Calculated properties

[r2SCAN+rVV10] rock salt ScSb (110) surface, top layer ScSb, then ScSb: isotropic part of the surface stress tensor (positive for tension) = 1.3 N/m
[r2SCAN meta-GGA] gadolinium gold antimonide Gd5Au2Sb (space group I4/mcm), (101) surface plane, top layer half a plane of Gd, then Gd and Au: isotropic part of the surface stress tensor (positive for tension) = 0.7 N/m
[r2SCAN meta-GGA] Ca-Ir-In-Sn compound Ca3IrIn3Sn2 (space group P-62m), (10-10) surface plane, top layer Ca, then Sn: isotropic part of the surface stress tensor (positive for tension) = 1.2 N/m
[r2SCAN meta-GGA] Ir-Al compound Ir2Al9 (space group P21/c), (111) surface plane, top layer Al, then Al and 2 Al: isotropic part of the surface stress tensor (positive for tension) = 1.9 N/m
[r2SCAN meta-GGA] lanthanum iron germanide LaFe2Ge2 (space group I4/mmm), (101) surface plane, top layer half a plane of La, then Fe: isotropic part of the surface stress tensor (positive for tension) = 0.4 N/m
[r2SCAN meta-GGA] magnesium phosphide MgP2 (space group P43212), (100) surface plane, top layer P, then P and Mg: isotropic part of the surface stress tensor (positive for tension) = 0.9 N/m
[r2SCAN meta-GGA] Ti6ON2 (10-10) surface (space group P-31m), top layer half a plane of Ti2O, then Ti2N: isotropic part of the surface stress tensor (positive for tension) = 0.9 N/m
[r2SCAN meta-GGA] FeB-type MnB (001) surface (space group Pnma), top layer MnB, then MnB: isotropic part of the surface stress tensor (positive for tension) = 1.5 N/m
[r2SCAN meta-GGA] PrMn2Si2 (space group I4/mmm), (101) surface, ending in half a plane of Pr over Mn: isotropic part of the surface stress tensor (positive for tension) = 0.3 N/m
[r2SCAN meta-GGA] TbCo3B2 (space group P6/mmm), (0001) surface, ending in half a plane of Co over TbB2: isotropic part of the surface stress tensor (positive for tension) = 0.4 N/m
[r2SCAN meta-GGA] Cu3Au-type Pt3In (110) surface, top layer half a plane of PtIn, then 2 Pt: isotropic part of the surface stress tensor (positive for tension) = 1.8 N/m
[r2SCAN meta-GGA] Y-Sc-Ir compound YScIr2 (space group P4/mmm), (100) surface plane, top layer half a plane of Ir, then YSc: isotropic part of the surface stress tensor (positive for tension) = 0.4 N/m
[r2SCAN+rVV10] KC6O3NH2Cl2 (01-1) surface (space group P-1), top layer half a plane of Cl, then H: isotropic part of the surface stress tensor (positive for tension) = 0.0 N/m
[r2SCAN meta-GGA] potassium niobium fluoride KNbF6 (space group P42/mcm), (102) surface plane, top layer F, then F and F: isotropic part of the surface stress tensor (positive for tension) = 0.2 N/m
[r2SCAN meta-GGA] silver gold sulfide AgAuS4 (space group P2/c), (110) surface plane, top layer S, then S: isotropic part of the surface stress tensor (positive for tension) = 0.1 N/m
[r2SCAN+U] clinopyroxene MnGeO3 (110) surface, top layer O, then Mn: isotropic part of the surface stress tensor (positive for tension) = 1.6 N/m